First-principles data

Ti3Mg2 (R-3m) / WC / net moment: 0.41 μB/atom
La6IrO12 (R-3), uniaxial strain ∥ [0001]: +0.8% / AM05 / net moment: 0.16 μB/atom
Sr2TiRuO6 (I4/m), external pressure of 20 GPa / PBEsol / net moment: 0.17 μB/atom
EuTi2Ir2 (I4/mmm) / LDA (VWN) / net moment: 1.42 μB/atom
Au2TiAl (P4/mmm) / WC (remark: doubtful: the run may have ended in a false, metastable or unconverged electronic or spin state) / net moment: 0.00 μB/atom
CoAu2CuSn2 (Immm), uniaxial strain ∥ [100]: +0.75% / PBEsol (remark: not the ground state) / net moment: 0.15 μB/atom
Heusler MnCo2Ge, -1.5% biaxial strain parallel to (001) / r²SCAN / net moment: 1.25 μB/atom; vs experiment: unstrained MnCo2Ge (Heusler, Fm-3m): saturation moment per atom 1.23 μB
MgTaCo2 (P4/mmm), +1.6% biaxial strain in the (001) plane / r²SCAN / net moment: 0.34 μB/atom
NaBVO4 (I-4) / LDA+U / net moment: 0.14 μB/atom
MnRu2As (Fm-3m) / LDA / net moment: 0.97 μB/atom
1T-manganese diselenide / MS-PBEl / net moment: 1.01 μB/atom; vs experiment: MnSe2 (P-3m1): saturation moment per atom 1.3 μB (monolayer, film, approximate, MBE-grown on GaSe-seeded GaAs)
CrSbF6 (R-3), +4.5% [1-100]/[0001] shear strain / HSE06 / net moment: 0.38 μB/atom
Co2FeAl (Fm-3m), uniaxial strain ∥ [111]: +0.75% / LDA / net moment: 1.21 μB/atom; vs experiment: unstrained Co2FeAl (Fm-3m): saturation moment per atom 1.32 μB (low temperature compared to Tc, SQUID magnetometry)
NaFeO6I (P312) / PBEsol / net moment: 0.22 μB/atom
Nb2VFe3Ir3Ni3 (P-1) / r²SCAN (remark: doubtful) / net moment: 0.45 μB/atom
Pt2Co3 (R-3m), fixed Pt2Cu3 cell / optB88-vdW / net moment: 1.17 μB/atom
CuGeF6 (P-1) / WC / net moment: 0.12 μB/atom
MoRu3Co2 (P-6m2) / AM05 / net moment: 0.37 μB/atom
Mg3Mn3Se4Te2 (P3m1), +1% biaxial strain parallel to (0001) / PBEsol (remark: not the ground state) / net moment: 1.24 μB/atom
VRuIrGa (F-43m), at 3 GPa / LDA / net moment: 0.20 μB/atom
Gd3ScO (Pm-3m) / PBEsol (remark: not the ground state) / net moment: 4.32 μB/atom
Ca2VO3 (Immm), uniaxial strain ∥ [010]: -0.8% / HLE16 / net moment: 0.00 μB/atom
infinite-layer LaNiO2, -1.6% biaxial strain parallel to (001) / LDA (remark: doubtful) / net moment: 0.00 μB/atom
LiFeF4 (Cmmm), uniaxial strain ∥ [100]: -0.8% / r²SCAN / net moment: 0.00 μB/atom